Simulation summary

NaLiCaBr₄ in Cm, No. 8 by HSE06+BSE => exciton binding energy (lowest direct state) 0.863 eV, lowest optically allowed excitonic transition energy 5.015 eV, n_BSE(589 nm) 1.920
TiMoC (112̄0) surface in R3m, No. 160, 6.0 Å film by GGA-PBEsol => surface energy per unit area 3.39 J/m^2
CoPtCu₄ in P3̄m1, No. 164 by HSE => theoretical energy band gap 0.00 eV
La₂Fe₃ in P3̄m1, No. 164 by MS-PBEl => density of electronic states g(E) within roughly 0.2 eV on either side of the Fermi level 0.828 states/eV per atom, spin polarization near the Fermi level 13.78 %, highest spin magnetic moment among all atomic sites 1.737 μ_B
W5Mo3 in P4/mmm, (110) surface, 4.4 Å film by r²SCAN+SOC => work function 4.55 eV
Zr₃S₂Se₃Te, 2D slab by HSE => EA 4.93 eV
Fe₄PtPd₂Ni₃ in P4mm, No. 99 by r²SCAN => length of lattice vector a 2.648 angstrom, length of lattice vector c 18.00 angstrom, volumetric mass density 10.62 g/cm^3, mean nearest-neighbour (NN) spacing 2.542 angstrom, smallest interatomic separation 2.474 angstrom
VNi2Al in Fm-3m, (110) surface, 10.1 Å film by DFT-LDA => work function 4.77 eV
CsB₃H₃ in Fm3̄m, No. 225, Cuᵢ⁰, 28-atom cell by r²SCAN => theoretical max. energy gap near EF 3.483 eV, theoretical electronic gap between occupied and empty levels 0.000 eV
Cd3AlGa2Bi3Te3 in Cm by SevenNet-l3i5 (machine-learned potential) => K0 35 GPa
ScHfZr2 in Pnma by MS-PBEl => density of electronic states g(E) within roughly 0.4 eV on either side of the Fermi level 0.967 states/eV per atom
Cd₄MnS₅ in I4̄, No. 82 by r²SCAN+rVV10 => theoretical max. energy gap near EF 1.170 eV, theoretical electronic gap between occupied and empty levels 1.170 eV
GeSi₅ (100) surface in Pmn2₁, No. 31, 7.7 Å film, hydrogen-capped by GGA-PBEsol => theoretical lowest direct band-gap energy E_dir 1.101 eV
In₂Sb₂Se₃Te₃ in P1, No. 1 by TM => density of electronic states g(E) within roughly 0.2 eV on either side of the Fermi level 0.253 states/eV per atom
YbAgIn₂ in Cmcm, No. 63 by PET-OMat-S (machine-learned potential) => isotropic shear modulus μ (Hill approximation) 24.67 GPa, Young's modulus (Voigt–Reuss–Hill average) 65.71 GPa, highest Γ-point phonon frequency of the simulation cell 154.1 cm^-1, Poisson's ratio (Hill) 0.332, polycrystalline longitudinal sound velocity 3.279 km s⁻¹, S-wave velocity of the polycrystalline material 1.646 km s⁻¹
21R-silicon carbide, Sn_{Si} (site 1 of 7), 14.3% Sn by GW (G0W0@r²SCAN) => theoretical max. energy gap near EF 1.326 eV, theoretical electronic gap between occupied and empty levels 1.326 eV [experiment: undoped SiC (21R, R3m): band gap = 2.86 eV (4.2 K, indirect, exciton gap (exciton binding energy not added))]
Cu₃Ta₂O₈ in P1̄, No. 2 by GGA-PBEsol (remark: not the ground state) => volume per atom 11.5 Å^3/atom
La2Au6Al in P-3m1, (11-20) surface, 6.3 Å film by GGA-PBEsol => work function 4.33 eV
MgCu₅Ga₂ in P4/mmm, No. 123, Cu_{Ga}⁰ (8-fold site), 32-atom cell by GGA-PBEsol => density of electronic states g(E) within roughly 0.4 eV on either side of the Fermi level 0.275 states/eV per atom
CrPO₅ in Cc, No. 9 by WC => highest spin magnetic moment among all atomic sites 0.983 μ_B
SiN₂ (001) surface in Pa3̄, No. 205, 4.4 Å film by non-SCC DFTB (tight binding) => surface energy per unit area -0.25 J/m^2
InNiO₃ (100) surface in Pnma, No. 62, 10.6 Å film by PBEsol+DMFT => maximum long-time d-shell magnetic moment in the paramagnetic phase 1.077 μ_B, maximum equal-time d-shell moment 1.479 μ_B
ScAl₂Si₂ (0001) surface in P3̄m1, No. 164, 6.2 Å film by HSE => theoretical energy band gap 0.00 eV
Hf₃Ti₂In in Cmmm, No. 65 by GGA-PBEsol => density of electronic states g(E) within roughly 0.2 eV on either side of the Fermi level 1.220 states/eV per atom, isotropic shear modulus μ (Hill approximation) 45.81 GPa, Young's modulus (Voigt–Reuss–Hill average) 120.8 GPa, Poisson's ratio (Hill) 0.319, polycrystalline longitudinal sound velocity 4.053 km s⁻¹, S-wave velocity of the polycrystalline material 2.092 km s⁻¹